Computed values

Task: estimate the r²SCAN result for Cs2 F6 Rb1 Sm1 [P2₁/c, No. 14].
Answer: effective mass of electrons at an angle of 9° to the normal of the ab plane 0.49 m_e, b-axis electron effective mass 0.50 m_e and conduction-band effective mass at 9° from the a axis 0.51 m_e